{"formula": "α-quartz SiO2(0001) slab with geminal silanols at 9.7 per nm²", "case": "band of the O-H stretch of hydrogen-bonded OH bonded to Si (the higher in wavenumber of 2 such; one mode per cell) at the reacting site before the step O-H* + SiMe3(NMe2) → O-SiMe3* + HNMe2, 1.4 nm² cell", "xc": "DFT-PBEsol", "remark": "such values missed their lab check in r2SCAN+rVV10", "harmonic frequency [cm-1]": 3388}